compound  space group  system  theory  remark  result
bare α-Al2O3(0001)  -  surface O atom (bonded to 3 Al, and to Al of the adsorbate; 0.1 Å below the adsorbate-free surface's top heavy atom; one of 3 alike) beside intact adsorbed AlMe2Cl, coverage 0.73 per nm²  r2SCAN on r2SCAN+rVV10 geometries  -  O Bader charge (ground state) -1.68 e; Bader charge on O in the core-hole state, including the charge of the hole -0.97 e
Ge  -  C interstitial, net spin 0 μB at charge 0 and 1 μB at charge -1  HISS  the spin is unsure  configuration coordinate displacement ΔQ for the 0/-1 transition 8.98 amu^½ Å; largest shift in atomic position between the relaxed 0 and -1 charge states 0.70 angstrom
the gas-phase reaction SeCl2 + H2O → SeCl(OH) + HCl  -  -  PBE0-D3(BJ)  -  magnitude of the imaginary vibrational frequency at the first-order saddle point 263 cm^-1; r‡(O···H), breaking 1.114 angstrom; r‡(Se···Cl), breaking 2.652 angstrom; length of the incipient Cl-H bond at the first-order saddle point 1.663 angstrom; length of the incipient Se-O bond at the first-order saddle point 1.923 angstrom
anatase TiO2:Be,F (1 Be replacing Ti, 2 F replacing O, 16-formula-unit cell)  -  lowest arrangement found, stress-free, space group P1, the ideal anatase cell's axes a ≤ b, single domain at 0 K and fixed strain  LDA  the same calculation in r2SCAN+rVV10 missed its lab check; the cell is polar, so this may be a frozen ferroelectric's response  secant permittivity along b between ±1 MV/cm 49.2; induced dielectric polarization P_ind (E ∥ b, 1 MV/cm) 4.27 μC/cm2; W_st (1 MV/cm, E ∥ b) 2.13 J/cm³
CHCHC(CHC)CHCH* + O* -> CHCHC(CHC)CHC* + OH* on Co (0001)  -  -  harmonic transition-state theory on RPBE//rev-vdW-DF2  -  log10(k_f/s⁻¹) at 200 °C, per site at unit coverages 0.6; log10(k_f/s⁻¹) at 300 °C, per site at unit coverages 2.9; log10(k_f/s⁻¹) at 400 °C, per site at unit coverages 4.4; log₁₀(k_−1/s⁻¹), reverse step, per site with θ = 1 for each reacting adsorbate, T = 300 °C 5.1
TiCl4 on the bare InAs(110) surface  -  coverage 0.64 per nm², intact  r2SCAN+rVV10  this method missed its lab check  adsorbate binding energy E_b (more negative = stronger binding) -1.04 eV
Cu  Fm-3m, #225  Ag impurity on the (111) surface, unreconstructed, with the A step (close-packed, with a square microfacet), on the vicinal (557) surface with terraces 12.4 Å wide, one Ag per 7.6 Å of step, with Ag as an adatom on the terrace, in an hcp hollow  PBEsol  not checked against measurements; on a coarse k-mesh  energy relative to the most stable adatom site on the terrace 0.04 eV
Be and Hf co-doped wurtzite GaN (12.5% and 12.5% of cation sites, respectively)  -  stress-free, one quasi-random Ga36Be6Hf6N48 cell  r²SCAN  not checked against measurements  longitudinal sound velocity v_33^D 6.92 km s⁻¹
GaN (gallium nitride)  -  Ga vacancy paired with the H interstitial, charge +1, spin 3/2, about Cs symmetry, nucleus: Ga with 4 N at 1.93 to 1.94 Å, 1.94 Å from the atom with the most spin, mean of 2 alike, the higher in isotropic coupling's size of 2 such  DD-PBE0 on HSE06 geometries  a state with opposed spins is lower; the ground state is unsure  C_Q(⁶⁹Ga) 11.2 MHz; net unpaired spin inside the atomic Voronoi polyhedron -0.004 electrons
the reaction MoCl4* + Al* → MoCl3* + AlCl* on Mo(110)  -  -  r2SCAN+rVV10//rev-vdW-DF2  this method puts whole depositions too far uphill  Δ_rE for separately adsorbed species 0.60 eV
amorphous InGaZnO_x (In/Ga/Zn molar ratio 5/1/3)  -  O atom (bonded to 2 In and 3 Zn at 1.96 to 2.37 Å), defect-free, quenched sample 2  r2SCAN with semicore states  such values missed their lab check; a learned potential made the glass  oxygen-17 quadrupolar coupling C_Q 1.30 MHz
HfO2 (hafnium oxide)  Pca21, #29  H interstitial paired with the O self-interstitial, charge 0, spin 1/2, about C1 symmetry, nucleus: O with 1 O at 2.05 Å and 3 Hf at 2.09 to 2.22 Å, 2.05 Å from the atom with the most spin  HSE06  this charge is never the stable one; the electron may be partly the host's own  ¹⁷O Fermi contact term -65.0 MHz; axial component of the ¹⁷O hyperfine tensor, (A∥ − A_iso)/2 -69.0 MHz; C_Q(¹⁷O) -5.53 MHz; asymmetry parameter η 0.13; net unpaired spin inside the atomic Voronoi polyhedron 0.417 electrons; atomic s spin population ρ_s (PAW sphere) 0.011 electrons
aqueous cleavage of the Si-O bond of Si(CH3)2(OSi(CH3)3)-OSi(CH3)3 by acid hydrolysis with H3O⁺  -  3 further explicit waters, etchant at 1 mol/L, direct path with no adduct  r2SCAN-D4/SMD//B3LYP-D4  this method missed its lab check; the vibrations don't confirm a saddle; probably too high, as the hydronium must stay beside the bond  Gibbs energy of the transition state relative to the separated reactants (Si-O forms, Si-O breaks and H transfer, 25 °C) 91.6 kJ/mol
the reaction TiHCl3* → TiCl3* + H* on Al-terminated γ-TiAl(110)  -  -  harmonic transition-state theory on rev-vdW-DF2  this method missed its lab check on barriers  log10 of the forward rate constant in s⁻¹ at 200 °C 8.5; log10 of the forward rate constant in s⁻¹ at 300 °C 9.4; log10 of the forward rate constant in s⁻¹ at 400 °C 10.1; log₁₀(k_−1/s⁻¹), reverse step, per site with θ = 1 for each reacting adsorbate, T = 300 °C 8.5
fully strained (unrelaxed in-plane) epitaxial Ta layer on Mo(110)  -  3 monolayers  r2SCAN+rVV10  -  electron work function 5.15 eV; minimum interatomic distance between the first monolayer and substrate Mo 2.79 angstrom; Bader partial charge per atom in the first layer 0.16 e; unsigned Hirshfeld spin moment per atom in the outermost layer 0.00 Bohr magnetons; d-band center of the top layer relative to the Fermi level 1.29 eV
CH2NH2 adsorbate on RuAl(100), Al-terminated  -  -  rev-vdW-DF2  -  adsorbate net charge from Bader charge analysis -0.86 e; ΔΦ upon adsorption (1 adsorbate per 1.07 nm²) -0.36 eV; highest-frequency harmonic mode of the adsorbate 3387 cm^-1
the gas-phase dissociative ionization e⁻ + n-C3F7OCF=CF2 → CF2OCFCF2⁺ + C2F5 + 2 e⁻  -  parent molecule: perfluoro(propyl vinyl ether)  r2SCAN-D4//ωB97X-D3(BJ)  -  thermodynamic threshold (T = 0 K) 11.48 eV
β-Si3N4(0001) with 6.0 NH2 and 6.0 NH per nm²  -  Br atom (in Br3Hf; bonded to Hf; accepting an H bond from N; one of 3 alike) of the adsorbed product of the step N-H* + HfBr4 → N-HfBr3* + HBr, coverage 0.67 per nm²  HSE06 ΔSCF on r2SCAN+rVV10 geometries  not checked against measurements; the product may have lower forms  Br 3d5/2 XPS chemical shift referenced to the Br atom bonded to Hf in the free HfBr4 molecule -4.17 eV
otherwise H-covered Si(001)-2×1  -  band of the bend of SiH bonded to Ge and two Si (2 modes per cell) at the reacting site after the step Si2H6(g) → Si2H5* + H* (at the two atoms of one dimer (bare Si and bare Ge)), 2.4 nm² cell  rev-vdW-DF2  the product may have lower forms  intensity-weighted average harmonic wavenumber 593 cm^-1
IrBr2 + Cl⁺ + 2e⁻ channel in the electron ionization of gas-phase IrClBr2  -  -  ωB97M-V//ωB97X-D3(BJ)  not checked against measurements  thermodynamic threshold (T = 0 K) 15.40 eV
Pca2_1 Hf0.5Zr0.5O2:Ge with 3.12% Ge on the cation sublattice and 3.12% uncompensated O vacancies on the O sublattice  -  stress-free, one quasi-random Zr16Hf15GeO62 cell, uniform polarization reversal with the polar and spacer layers swapping roles  r2SCAN+rVV10  not checked against measurements  energy difference between the reversed and initial states at fixed dopant positions -0.5 meV per formula unit; spontaneous polarization P_s (half the switched charge along c) 49.8 μC/cm2
the reaction RuCl2(CO)3* → RuCl(CO)3* + Cl* on Ru(0001)  -  -  optB88-vdW//rev-vdW-DF2  this method puts whole depositions too far uphill  Δ_rE for separately adsorbed species -0.80 eV
hydrogenated amorphous silicon carbonitride (a-SiCN:H, 39 at.% H, Si36N22C28H54 cell)  -  reaction Si-C + H2 → Si-H + H-C of one molecule with one Si-C bond, at one 1.95 Å bond picked for a low transition state, with the attacked Si bonded to 2 N and 2 C, and the leaving C to 1 H and 3 Si at angles of 85°, 108° and 122° to the bond, at the transition state  r2SCAN+rVV10  the glass is a bond-switching model  partial-Hessian imaginary frequency (remaining host atoms fixed) 490 cm^-1; distance between the attacked Si and the leaving C 3.31 angstrom; distance of the molecule's attacking hydrogen atom from the attacked silicon atom 2.16 angstrom; distance of the transferred hydrogen from the incoming molecule's attacking hydrogen 0.79 angstrom; internuclear distance r from the migrating H to the leaving-group C 1.96 angstrom
gaseous TaF5(CO)  -  name: carbonylpentafluorotantalum  ωB97M-V//ωB97X-D3(BJ)  not checked against measurements; probably too low, as the hole spreads too widely  ionization energy without geometry relaxation 14.39 eV
elementary step WCl6(ads) + Si(ads) → WCl5(ads) + SiCl(ads) on tetragonal WSi2(112) with Si termination  -  -  rev-vdW-DF2  this method missed its lab check  barrier height from the separately adsorbed reactants 0.76 eV
ZrSiO4  I41/amd  vacancy of O, in its lowest form at each charge  DD-r2SCAN  not checked against measurements  (0/−1) thermodynamic transition level above the valence band edge 6.62 eV; pressure dependence of the (0/-1) level above E_V, d(E_T − E_V)/dP 22 meV/GPa; d(E_C − E_T)/dp, 0/-1 level 4 meV/GPa
ordered Ga0.125Al0.875N  Cm, #8  Y substituting for Al, an ordered alloy, on the 2a site with 4 N neighbours at a mean 1.90 Å, in the growth that favours it most, with chemical potentials relative to the elements of -2.62 eV for Y and -1.96 eV for Al  r2SCAN with HSE06 band edges  not converged with the cell's size; not checked against measurements  formation energy (charge 0, Fermi level at VBM) 2.11 eV; formation energy (charge -1, Fermi level at VBM) 7.94 eV
amorphous InGaZnO4 of low density (5.24 g/cm³)  -  O atom (bonded to 1 In, 1 Ga and 2 Zn; 3.87 Å from the defect) at interstitial H (charge +1; as a hydroxyl; nearest metals Zn at 2.7 Å, Zn at 2.7 Å, Zn at 2.7 Å, Zn at 3.5 Å and In at 3.8 Å)  r²SCAN  such values missed their lab check; a learned potential made the glass; the sign means little, as η is near 1  oxygen-17 quadrupolar coupling C_Q -3.01 MHz; electric field gradient asymmetry parameter 0.95
[Al(HO2)(H2O)5]2+ in water  -  octahedral, singlet, ligand bound by 1 O, protonated at O; ligand, in any protonation state: peroxide  ωB97M-V/SMD//B3LYP-D4 with no outer waters  -  ligand O–Al Wiberg bond order 0.51; minimum Al–water Wiberg bond order 0.35; maximum Al–OH₂ Wiberg bond index 0.37
V_O near the Al2O3/Si(001) interface  -  0.2 Å into the amorphous Al2O3 from interface 1, the upper (001) face of Si against Al2O3, total charge 0, reaction: among the atoms of the O vacancy + H2, a step that breaks Si-Si, Al-O, O-Al, O-Al and H-H and forms Si-H, Si-H, Si-H and Al-H  r2SCAN+rVV10 + transition-state theory with a kT/h prefactor  one path at one site in one model; a more direct path may be much lower; not checked against measurements  log10 of the ZPE-corrected forward rate constant in s⁻¹ at 125 °C -8.6; log10 of the ZPE-corrected forward rate constant in s⁻¹ at 400 °C 0.4; log10 of the ZPE-corrected reverse rate constant in s⁻¹ at 125 °C -1.0; log10 of the ZPE-corrected reverse rate constant in s⁻¹ at 400 °C 4.9
hydrogenated amorphous carbon with 36 atomic percent hydrogen (simulated as C96H54)  -  one N2 molecule  transition-state theory on PBE0-D3(BJ) on r2SCAN+rVV10 geometries  not checked against measurements; the glass is a bond-switching model; for the intact gas, which may also react with the glass; uncertain by an order of magnitude or more; a real film may be far more permeable  base-10 logarithm of the dilute-gas permeability P in mol/(m s Pa) at 25 °C, median across 5 cells -47.3; base-10 logarithm of the dilute-gas permeability P in mol/(m s Pa) at 200 °C, median across 5 cells -35.4; base-10 logarithm of the dilute-gas permeability P in mol/(m s Pa) at 400 °C, median across 5 cells -29.3
gas-phase reaction GaMe2(NHEt) → GaMe2 + NHEt  -  -  PBE0-D3(BJ)  -  Ga-L bond length in the reactant (L = leaving ligand, bound through N) 1.818 angstrom; sum of Wiberg-Mayer bond orders to the leaving ligand 1.03; relaxed force constant of the breaking bond 355 N/m; q_Bader(leaving ligand) in the reactant -0.56 e; unrelaxed electronic dissociation energy 372 kJ mol⁻¹